{"compound": "LaPd3Zn2", "space_group": "P6/mmm", "method": "r2SCAN meta-GGA", "volume-normalized absorption cross section of a small nanosphere in water (400–700 nm) [μm²/μm³]": 20, "volume-normalized absorption cross section of a small nanosphere in water (700–1350 nm) [μm²/μm³]": 4.3}
{"compound": "Pd9PtAl2", "space_group": "P4/mmm", "method": "r2SCAN meta-GGA", "volume-normalized absorption cross section of a small nanosphere in water (400–700 nm) [μm²/μm³]": 17, "volume-normalized absorption cross section of a small nanosphere in water (700–1350 nm) [μm²/μm³]": 3.3}
{"compound": "HfFeIrSn", "space_group": "F-43m", "method": "r2SCAN meta-GGA", "volume-normalized absorption cross section of a small nanosphere in water (400–700 nm) [μm²/μm³]": 8.7, "volume-normalized absorption cross section of a small nanosphere in water (700–1350 nm) [μm²/μm³]": 5.8}
{"compound": "PrNi2Sn2", "space_group": "I4/mmm", "method": "r2SCAN meta-GGA", "volume-normalized absorption cross section of a small nanosphere in water (400–700 nm) [μm²/μm³]": 16, "volume-normalized absorption cross section of a small nanosphere in water (700–1350 nm) [μm²/μm³]": 12}
{"compound": "silver", "space_group": "R-3m", "method": "r2SCAN meta-GGA", "volume-normalized absorption cross section of a small nanosphere in water (400–700 nm) [μm²/μm³]": 56, "volume-normalized absorption cross section of a small nanosphere in water (700–1350 nm) [μm²/μm³]": 0.71}
{"compound": "La4MgAg5", "space_group": "P4/mmm", "method": "r2SCAN meta-GGA", "volume-normalized absorption cross section of a small nanosphere in water (400–700 nm) [μm²/μm³]": 27, "volume-normalized absorption cross section of a small nanosphere in water (700–1350 nm) [μm²/μm³]": 6.4}
{"compound": "VW2Mo3", "space_group": "Cmmm", "method": "r2SCAN meta-GGA", "volume-normalized absorption cross section of a small nanosphere in water (400–700 nm) [μm²/μm³]": 9.9, "volume-normalized absorption cross section of a small nanosphere in water (700–1350 nm) [μm²/μm³]": 4.0}
{"compound": "CaPd2GaGe", "space_group": "P4/nmm", "method": "r2SCAN meta-GGA", "volume-normalized absorption cross section of a small nanosphere in water (400–700 nm) [μm²/μm³]": 37, "volume-normalized absorption cross section of a small nanosphere in water (700–1350 nm) [μm²/μm³]": 3.9}